PBEsol gives monoclinic CaP4Sr2Zn2 [C2/m, No. 12] a formation energy of -0.90 eV/atom.
HSE06 gives orthorhombic AlCuGa2Ir2Ti3 [Amm2, No. 38] a formation energy of -0.78 eV/atom.